First-principles data

Hf2Cu2Ga3 (space group Cmmm) by r2SCAN -> computed electronic band gap 0.00 eV
Mg16Sn8Ge8P31N (space group P1), (1-10) surface plane by r2SCAN -> surface energy γ 0.80 J m-2